Compound; Symmetry; Functional; Remark; Result
monoclinic NaBi(SeO4)2; #12; r²SCAN; -; mean atomic volume 15.6 Å^3/atom
orthorhombic niobium iron phosphide (NbFeP); #62; r²SCAN; -; "V_zz at the P nucleus 1.38 ×10²¹ V/m²; asymmetry parameter of the electric field gradient at P 0.80"
Li7N2Cl; R-3m; r²SCAN; -; "magnitude of e²qQ/h at the Cl site 1.74 MHz; highest NQR transition frequency for Cl 0.872 MHz"
ScGa(BO3)2; R-3; r²SCAN; -; electron band mass 3.90 mₑ
Nb6FeAs2; P-62m; r²SCAN; -; "d ln M/d ln V 9.19; incompressibility K 189 GPa"
tetragonal intermetallic V4Ru5Cu; #123; r²SCAN; -; "plasma frequency 3.68 eV; r.m.s. Fermi speed 3.35 ×10⁵ m/s; ρλ 13.9 ×10⁻¹⁶ Ω m²; minimum plasma energy ħω_p 2.27 eV; maximum plasma energy ħω_p 4.21 eV; ρλ along the most favorable axis 10.3 ×10⁻¹⁶ Ω m²"
AgPdAsO6; P-31c; HSE06; -; calculated energy gap 1.11 eV
orthorhombic intermetallic Mg11Pt4In9; #65; r²SCAN; -; mean atomic volume 20.5 Å^3/atom
monoclinic Sc2W4Ge3C3; #15; r²SCAN; -; electronic DOS at the Fermi energy 0.43 per eV per atom
hexagonal intermetallic CaHg2; #191; r²SCAN; -; calculated band gap with SOC 0.00 eV
CrAgAl2; P4/mmm; r²SCAN; -; "reflectance dip wavelength 700 nm; minimum reflectance of the dip 48 %"
tetragonal intermetallic Ta8W; #139; r²SCAN; -; electronic DOS at the Fermi energy 1.09 per eV per atom
monoclinic francium lithium lead sulfide (FrLiPbS2); #12; r2SCAN+rVV10; -; "average Bader volume of Fr 43.4 Å^3; average Bader volume of Li 3.6 Å^3; average Bader volume of Pb 32.2 Å^3; average Bader volume of S 36.3 Å^3"
monoclinic C6H6CaCl2N2O; #7; r2SCAN+rVV10 shifted to the HSE06 gap; -; "589 nm refractive index along an indicatrix axis inclined at 24° to a 1.54; refractive index for 589 nm light polarised parallel to the b-axis 1.79; refractive index at 16° from [001] at a wavelength of 589 nm 1.81"
orthorhombic intermetallic Sr2MgNi2; #71; r²SCAN; -; "magnitude of e²qQ/h at the Mg site 8.47 MHz; highest NQR transition frequency for Mg 2.45 MHz; V_zz at the Ni nucleus -0.56 ×10²¹ V/m²; asymmetry parameter of the electric field gradient at Ni 0.73; magnitude of e²qQ/h at the Ni site 2.20 MHz; highest NQR transition frequency for Ni 1.19 MHz"
tetragonal intermetallic Sr2Pd3GaAl4; #115; r²SCAN; metallic, and in good metals electrons carry most of the heat; "bulk modulus divided by modulus of rigidity 4.04; speed of longitudinal sound waves 4.39 km s⁻¹; transverse wave speed c_T 1.89 km s⁻¹; Debye-averaged speed of sound 2.14 km s⁻¹; T_D 234 K; minimum lattice thermal conductivity 0.61 W m-1 K-1"